Simulation summary

We ran r2SCAN meta-GGA on a neutral Cu vacancy (site 3 of 4) in Cu9Zn2Ge in P4/mmm (48-atom cell) and found that its mean density of states in a window of roughly ±0.4 eV centred on E_F is 0.284 states/eV per atom.
We ran AM05 on Cr2Ti3Hf2N7 in R3m and found that its mean density of states in a window of roughly ±0.4 eV centred on E_F is 0.375 states/eV per atom, its spin polarization ratio near the Fermi energy is -6.00 % and its maximum site-projected spin moment is 2.197 μ_B.
We ran r²SCAN+SOC on a Te atom occupying a Cu lattice site in infinite-layer SrCuO2 in P4/mmm (on 1 of 8 sublattice sites) (remark: doubtful: the average over energy may be far from the value at the Fermi level itself, and can even change the other way) and found that its mean density of states in a window of roughly ±0.4 eV centred on E_F is 0.148 states/eV per atom.
We ran DFT (PBEsol) on a neutral Mg-on-Zr antisite (next to 4 Hf and 8 Zr) in MgHfZr6 in P4/mmm (cell size N_atoms = 32) and found that its mean density of states in a window of roughly ±0.4 eV centred on E_F is 1.173 states/eV per atom.